Crystal & Symmetry & Theory & Mean density of states in a window of roughly ±0.2 eV centred on E_F [states/eV per atom] & Average Fermi velocity [10⁵ m/s] \\
\hline
V2Ga & I4/mmm & HSEsol & 0.471 & 4.725 \\